DFT results

According to r²SCAN, ZnCuBa2 [Amm2, no. 38] has a states at the Fermi level of 0.78 per eV per atom.
At the r²SCAN level, In3Ni2Y2 [C2/m, no. 12] shows an elastic constant (C46) of -6.6 GPa.
According to r²SCAN+rVV10 shifted to the HSE06 gap, SnCa2S4 [Cmmm, no. 65] has a refractive index at 589 nm (along a) of 2.39, a refractive index at 589 nm (along b) of 2.41 and a refractive index at 589 nm (along c) of 2.51.
According to r²SCAN, Cu3Ni2Y2 [C2/m, no. 12] has a reflectance (450 nm) of 55 %, a reflectance (550 nm) of 58 %, a reflectance (633 nm) of 59 % and a reflectance (650 nm) of 59 %.